Simulation summary

r²SCAN predicts that Cr at the Σ7 (21-30)[0001] symmetric tilt grain boundary in hcp Ru (substituting on the most compressed Ru site, one solute atom per 0.61 nm²) (remark: this method missed its lab check) has an energy change on moving the solute from a substitutional site in bulk Ru to the segregation site of -0.42 eV.